Simulation summary

the reaction NiCp(NO)* → Ni(Cp)* + NO* on Si-terminated NiSi2(111) precovered with 7.8 H per nm², 1.15 nm² cell / RPBE//rev-vdW-DF2 (remark: the layer rearranges into a higher form than its reference, and a lower one may exist; the reactant is unbound in this method, so this means little) / activation energy from the adsorbed reactant 0.59 eV
La-incorporated HfO2/SiO2 on Si(001), O atom (bonded to 2 Si at 1.64 to 1.65 Å with an angle of 141°; 2.0 Å from the defect's centre; at the Si/SiO2 interface at the channel's lower face) at a Si dangling bond (backed by two Si and one O) with added F (charge 0; 0.2 Å into the amorphous SiO2 from the Si/SiO2 interface at the channel's lower face) in a stack / HSE06 ΔSCF (remark: atoms' shifts narrowly missed their lab check; one small model of the interface) / O 1s BE shift vs. the mean BE inside defect-free a-SiO2 on the channel's top surface -1.08 eV